First-principles data

| crystal | case | theory | remark | ⁷¹Ga quadrupolar coupling constant C_Q [MHz] | EFG asymmetry parameter η |
|---|---|---|---|---|---|
| underdense amorphous InGaZnO<sub>4</sub> of density 5.53 g/cm³ | Ga atom (bonded to 4 O at 1.81 to 1.91 Å), sample 6, generated by quenching, no defect introduced | r2SCAN meta-GGA | such values missed their lab check; a learned potential made the glass | 14.5 | 0.31 |